Relaxed structures from a DFT study of B on Si's site next to B on Si's site in SiC (F-43m); 3C polytype

They can include metastable forms, forms that only their symmetry keeps from distorting, and reference structures, such as a clean host or a free molecule. Many lattices were held, and may come from another functional. Learned potentials proposed many of the starting structures, and made any amorphous part.

A supercell with the defect (2 B, 45 C and 43 Si atoms), relaxed in r2SCAN:
90
Lattice="6.535 6.535 -4.3567 -6.535 4.3567 -6.535 -6.535 4.3567 6.535" pbc="T T T"
C -1.051 10.123 -9.48
B -2.291 10.839 -8.764
Si -0.019 8.743 -8.666
C -3.213 9.876 -7.696
C -1.091 7.626 -7.621
C 1.125 9.803 -7.599
Si -4.336 6.558 -6.556
Si -2.182 8.753 -6.57
Si -4.349 10.893 -6.564
Si -6.553 4.405 -6.505
Si 0.005 6.533 -6.528
Si 2.2 8.693 -6.514
Si 0.001 10.877 -6.545
C -1.095 5.442 -5.456
C -3.266 7.652 -5.463
C -5.46 9.829 -5.452
C -5.41 5.471 -5.446
C 1.119 7.596 -5.431
C -1.08 9.798 -5.449
C -3.276 11.978 -5.449
C -5.48 14.166 -5.415
Si -4.341 4.358 -4.356
Si -0.008 4.358 -4.356
Si -6.534 6.526 -4.371
Si -2.181 6.545 -4.369
Si -4.368 8.728 -4.368
Si 0.012 8.7 -4.358
Si -6.578 10.923 -4.355
Si -2.178 10.889 -4.362
Si -4.368 13.074 -4.354
Si 2.225 6.49 -4.319
C -1.093 3.267 -3.263
C -7.608 5.4 -3.313
C -3.261 5.448 -3.267
C 1.075 5.446 -3.267
C -5.447 7.622 -3.273
C -1.094 7.625 -3.272
C -7.622 9.797 -3.272
C -3.28 9.812 -3.271
C 1.098 9.784 -3.265
C -5.479 12.013 -3.262
C 3.321 7.549 -3.19
Si 0.005 2.187 -2.177
Si -2.18 4.352 -2.165
Si 2.225 4.394 -2.222
Si -8.732 6.499 -2.211
Si -4.36 6.532 -2.186
Si -0.006 6.54 -2.174
Si -6.534 8.706 -2.184
Si -2.184 8.717 -2.185
Si 2.185 8.677 -2.172
Si -8.702 10.92 -2.224
Si -4.368 10.901 -2.175
Si 0.008 10.884 -2.181
C -1.091 1.093 -1.086
C -3.259 3.251 -1.068
C 1.117 3.287 -1.113
C -5.445 5.443 -1.092
C -1.093 5.454 -1.079
C -7.624 7.602 -1.114
C -3.274 7.622 -1.096
C 1.059 7.632 -1.065
C -9.796 9.82 -1.117
C -5.443 9.801 -1.083
C -1.09 9.803 -1.095
C -3.262 11.957 -1.07
Si -2.183 2.143 0.041
Si -4.359 4.34 0.001
Si 0.009 4.363 -0.007
Si -6.541 6.526 -0.007
Si -2.198 6.536 0.004
Si -8.716 8.711 -0.021
Si -4.356 8.701 0.004
Si -0.048 8.721 0.03
Si -2.168 10.85 0.028
C -1.082 3.264 1.085
C -7.622 5.439 1.088
C -3.274 5.437 1.088
C -9.799 7.619 1.085
C -5.456 7.621 1.085
C -1.197 7.698 1.162
C -3.193 9.698 1.166
B -2.426 8.469 1.934
Si -2.179 4.347 2.178
Si -8.711 6.523 2.187
Si -4.356 6.538 2.167
C -3.194 7.7 3.162
C -3.278 3.258 3.269
C -5.442 5.451 3.268
Si -4.366 4.357 4.362

A supercell with the defect (2 B, 45 C and 43 Si atoms), relaxed in HSE06:
90
Lattice="6.535 6.535 -4.3567 -6.535 4.3567 -6.535 -6.535 4.3567 6.535" pbc="T T T"
C -1.043 10.169 -9.435
B -2.312 10.847 -8.756
Si -0.011 8.751 -8.651
C -3.219 9.878 -7.698
C -1.092 7.629 -7.622
C 1.137 9.801 -7.595
Si -4.33 6.561 -6.557
Si -2.183 8.757 -6.571
Si -4.353 10.892 -6.564
Si -6.545 4.42 -6.497
Si 0.005 6.533 -6.529
Si 2.205 8.692 -6.511
Si 0.009 10.874 -6.544
C -1.096 5.44 -5.459
C -3.264 7.656 -5.464
C -5.462 9.83 -5.451
C -1.078 9.798 -5.451
C -3.275 11.976 -5.453
C -5.398 5.476 -5.448
C 1.12 7.595 -5.431
C -5.484 14.167 -5.409
Si -4.334 4.359 -4.355
Si -0.009 4.356 -4.357
Si -6.526 6.527 -4.374
Si -2.181 6.546 -4.371
Si -4.369 8.729 -4.368
Si 0.011 8.699 -4.359
Si -6.581 10.925 -4.355
Si -2.178 10.889 -4.364
Si -4.366 13.074 -4.355
Si 2.223 6.488 -4.319
C -1.093 3.266 -3.263
C -7.602 5.374 -3.339
C -3.258 5.448 -3.267
C 1.072 5.446 -3.268
C -5.447 7.621 -3.273
C -1.095 7.626 -3.273
C -7.622 9.796 -3.272
C -3.281 9.813 -3.272
C 1.096 9.785 -3.266
C -5.483 12.018 -3.261
C 3.315 7.548 -3.188
Si 0.005 2.186 -2.176
Si -2.179 4.351 -2.164
Si 2.223 4.394 -2.224
Si -8.73 6.49 -2.221
Si -4.358 6.531 -2.187
Si -0.008 6.54 -2.174
Si -6.534 8.705 -2.186
Si -2.186 8.718 -2.185
Si 2.18 8.677 -2.173
Si -8.702 10.921 -2.226
Si -4.37 10.902 -2.174
Si 0.007 10.883 -2.182
C -1.092 1.092 -1.083
C -3.257 3.249 -1.065
C 1.118 3.287 -1.113
C -5.445 5.441 -1.094
C -1.094 5.454 -1.079
C -7.625 7.594 -1.122
C -3.275 7.622 -1.097
C 1.055 7.633 -1.064
C -9.794 9.82 -1.119
C -5.445 9.8 -1.085
C -1.091 9.803 -1.095
C -3.26 11.955 -1.069
Si -2.184 2.142 0.044
Si -4.359 4.34 0.001
Si 0.009 4.363 -0.006
Si -6.541 6.524 -0.009
Si -2.199 6.536 0.003
Si -8.714 8.708 -0.026
Si -4.358 8.7 0.003
Si -0.052 8.721 0.032
Si -2.168 10.847 0.03
C -1.08 3.263 1.086
C -7.623 5.438 1.087
C -3.276 5.436 1.087
C -9.796 7.618 1.084
C -5.459 7.619 1.083
C -1.203 7.698 1.163
C -3.194 9.694 1.166
B -2.439 8.457 1.923
Si -2.18 4.346 2.177
Si -8.71 6.521 2.187
Si -4.357 6.537 2.165
C -3.195 7.7 3.158
C -3.279 3.254 3.267
C -5.442 5.45 3.269
Si -4.367 4.356 4.363

A supercell with the defect (2 B, 45 C and 43 Si atoms), relaxed in PBEsol:
90
Lattice="6.535 6.535 -4.3567 -6.535 4.3567 -6.535 -6.535 4.3567 6.535" pbc="T T T"
C -1.066 10.104 -9.5
B -2.278 10.852 -8.752
Si -0.027 8.74 -8.677
C -3.204 9.886 -7.699
C -1.091 7.623 -7.618
C 1.121 9.802 -7.603
Si -4.339 6.556 -6.557
Si -2.183 8.754 -6.57
Si -4.347 10.891 -6.565
Si -0.009 10.878 -6.552
Si 0.006 6.533 -6.527
Si 2.197 8.693 -6.516
C -1.096 5.44 -5.456
C -3.268 7.651 -5.464
C -5.46 9.829 -5.453
C -5.415 5.467 -5.448
C 1.122 7.595 -5.428
C -1.08 9.796 -5.447
C -3.275 11.977 -5.448
C -5.478 14.165 -5.417
Si -4.345 4.357 -4.357
Si -0.008 4.36 -4.354
Si -6.544 6.518 -4.371
Si -2.183 6.545 -4.371
Si -4.372 8.725 -4.369
Si 0.013 8.7 -4.358
Si -6.577 10.923 -4.357
Si -2.178 10.888 -4.362
Si -4.367 13.073 -4.355
Si 2.231 6.492 -4.316
C -1.093 3.269 -3.263
C -7.635 5.382 -3.331
C -3.262 5.448 -3.267
C 1.076 5.448 -3.266
C -5.451 7.618 -3.274
C -1.095 7.625 -3.273
C -7.62 9.796 -3.272
C -3.282 9.81 -3.272
C 1.099 9.784 -3.265
C -5.478 12.01 -3.262
C 3.33 7.547 -3.181
Si 0.006 2.189 -2.177
Si -2.181 4.353 -2.164
Si 2.231 4.397 -2.22
Si -8.732 6.496 -2.214
Si -4.361 6.531 -2.187
Si -0.006 6.541 -2.174
Si -6.534 8.705 -2.183
Si -2.184 8.718 -2.186
Si 2.187 8.676 -2.172
Si -8.702 10.92 -2.222
Si -4.369 10.901 -2.176
C -1.091 1.095 -1.089
C -3.26 3.251 -1.068
C 1.12 3.29 -1.114
C -5.449 5.442 -1.095
C -1.093 5.457 -1.078
C -7.625 7.6 -1.115
C -3.273 7.625 -1.094
C 1.059 7.632 -1.065
C -9.796 9.819 -1.117
C -5.441 9.8 -1.081
C -1.089 9.803 -1.096
C -3.262 11.956 -1.071
Si -0.026 0.037 0.027
Si -2.184 2.142 0.041
Si -4.361 4.341 0
Si 0.01 4.363 -0.007
Si -6.541 6.526 -0.006
Si -2.196 6.541 0.008
Si -8.717 8.71 -0.022
Si -4.352 8.704 0.009
Si -0.047 8.719 0.03
Si -2.169 10.851 0.028
C -1.082 3.266 1.083
C -7.622 5.439 1.09
C -3.274 5.44 1.089
C -9.799 7.618 1.085
C -5.453 7.623 1.088
C -1.197 7.706 1.17
C -3.183 9.699 1.175
B -2.411 8.483 1.948
Si -2.179 4.347 2.178
Si -6.525 4.35 2.176
Si -8.711 6.523 2.188
Si -4.351 6.543 2.17
C -3.184 7.71 3.164
C -3.278 3.259 3.269
C -5.439 5.454 3.269
Si -4.366 4.356 4.362

A supercell with the defect (2 B, 45 C and 43 Si atoms), relaxed in RPBE:
90
Lattice="6.535 6.535 -4.3567 -6.535 4.3567 -6.535 -6.535 4.3567 6.535" pbc="T T T"
C -1.064 10.102 -9.501
B -2.276 10.851 -8.753
Si -0.025 8.739 -8.676
C -3.205 9.884 -7.698
C -1.091 7.624 -7.619
C 1.12 9.802 -7.603
Si -4.339 6.556 -6.557
Si -2.184 8.753 -6.57
Si -4.347 10.891 -6.565
Si -0.008 10.878 -6.55
Si 0.006 6.533 -6.527
Si 2.197 8.693 -6.516
C -1.096 5.441 -5.456
C -3.268 7.651 -5.463
C -5.459 9.829 -5.453
C -5.415 5.467 -5.447
C 1.122 7.595 -5.429
C -1.08 9.796 -5.447
C -3.276 11.977 -5.448
C -5.478 14.165 -5.418
Si -4.344 4.357 -4.357
Si -0.008 4.359 -4.355
Si -6.543 6.519 -4.37
Si -2.183 6.545 -4.37
Si -4.371 8.726 -4.369
Si 0.012 8.7 -4.358
Si -6.577 10.922 -4.357
Si -2.178 10.888 -4.362
Si -4.367 13.073 -4.355
Si 2.23 6.493 -4.317
C -1.093 3.269 -3.263
C -7.633 5.386 -3.326
C -3.262 5.447 -3.267
C 1.077 5.448 -3.266
C -5.451 7.618 -3.274
C -1.095 7.625 -3.273
C -7.621 9.796 -3.271
C -3.282 9.81 -3.272
C 1.099 9.784 -3.265
C -5.478 12.01 -3.262
C 3.329 7.547 -3.182
Si 0.006 2.189 -2.177
Si -2.181 4.353 -2.164
Si 2.23 4.397 -2.219
Si -8.732 6.497 -2.213
Si -4.361 6.531 -2.186
Si -0.006 6.541 -2.174
Si -6.534 8.705 -2.182
Si -2.184 8.718 -2.186
Si 2.187 8.676 -2.173
Si -8.703 10.92 -2.222
Si -4.369 10.901 -2.176
C -1.091 1.095 -1.089
C -3.26 3.251 -1.069
C 1.12 3.29 -1.114
C -5.448 5.442 -1.095
C -1.093 5.456 -1.078
C -7.625 7.601 -1.114
C -3.273 7.624 -1.094
C 1.059 7.632 -1.065
C -9.796 9.819 -1.117
C -5.442 9.8 -1.082
C -1.089 9.803 -1.096
C -3.262 11.957 -1.071
Si -0.024 0.038 0.026
Si -2.184 2.143 0.041
Si -4.361 4.342 0
Si 0.01 4.363 -0.007
Si -6.541 6.527 -0.006
Si -2.195 6.541 0.008
Si -8.717 8.71 -0.022
Si -4.352 8.704 0.009
Si -0.047 8.719 0.03
Si -2.169 10.851 0.027
C -1.082 3.266 1.083
C -7.622 5.439 1.09
C -3.274 5.44 1.089
C -9.799 7.619 1.085
C -5.454 7.623 1.087
C -1.195 7.705 1.169
C -3.184 9.701 1.174
B -2.414 8.48 1.945
Si -2.179 4.347 2.178
Si -6.525 4.35 2.176
Si -8.711 6.523 2.187
Si -4.352 6.543 2.17
C -3.185 7.709 3.165
C -3.278 3.259 3.269
C -5.439 5.454 3.269
Si -4.366 4.356 4.362
